DFT results

Q: What does r2SCAN+rVV10 give for Hf2TeS3 (space group P-3m1)?
A: The G is 23 GPa and the Young's modulus (Y) is 55 GPa.

Q: What does r2SCAN give for Pd17Se15 (space group Pm-3m, #221)?
A: The G is 34 GPa and the Young's modulus (Y) is 93 GPa.

Q: What does r2SCAN give for Er2OsPd (space group Fm-3m)?
A: The G is 51 GPa and the Young's modulus (Y) is 135 GPa.

Task: estimate the r2SCAN result for CsRuRh3GeAs2 (space group Cmmm, #65).
Answer: G 35 GPa and Young's modulus (Y) 89 GPa